First-principles data

Q: What does transition-state theory on ωB97M-V//r2SCAN+rVV10 give for the reaction Ru(tmm)(CO)3 → Ru(tmm)(CO)2* + CO (Ru(tmm)(CO)3 = tricarbonyl(trimethylenemethane)ruthenium) at a full inhibitor layer of acetic acid (bound by AcOH + OH* → C2H3O2* + H2O; 3.4 per nm²), less one molecule per cell, on amorphous SiO₂ with 4.1 OH/nm² (1.45 nm² supercell, gas pressure 10 Pa) (remark: not checked against measurements; one patch of a glass that a learned potential made; the slab has a lower form; with estimated vibrations)?
A: The log₁₀ of the net reaction rate per surface site (s⁻¹) at 150 °C, side reactions ignored is -13.9, the log₁₀ of the net reaction rate per surface site (s⁻¹) at 250 °C, side reactions ignored is -11.6 and the log₁₀ of the net reaction rate per surface site (s⁻¹) at 350 °C, side reactions ignored is -10.0.

Task: estimate the transition-state theory on rev-vdW-DF2//r2SCAN+rVV10 result for the reaction thiophene → C4H3S* + H* (by C-H scission, on the surface's metal atoms) on bare TiN(100) (1.16 nm² cell, gas at 10 Pa) (remark: this method missed its lab check on sticking probabilities; assumes that the H is carried off).
Answer: log₁₀ of the net reaction rate per surface site (s⁻¹) at 150 °C, side reactions ignored -7.7, log₁₀ of the net reaction rate per surface site (s⁻¹) at 250 °C, side reactions ignored -6.1, log₁₀ of the net reaction rate per surface site (s⁻¹) at 350 °C, side reactions ignored -5.0 and log₁₀ of the net reaction rate per surface site (s⁻¹) at 450 °C, side reactions ignored -4.1